- Ba₂Nb₅O₉(001)/SiC(110) [F4̄3m]: r2SCAN+rVV10 shortest distance across 1.78 Å, interface dipole -2.15 eV
- TiGe₂(111)/ZnCN₂(110): r2SCAN+rVV10 shortest distance across 2.07 Å, interface dipole -0.639 eV